DFT results

Crystal  Case  Functional  ⁶⁹Ga quadrupolar coupling constant CQ [MHz]  Voronoi spin population of the atom [electrons]
wurtzite GaN  O_{N}-Fe_{Ga} pair, charge +1, spin 5/2, about Cs symmetry, nucleus: Ga with 4 N at 1.94 to 1.95 Å, 3.2 Å from the atom with the most spin, mean of 2 alike  PBEsol on HSE06 geometries  -4.36  0.016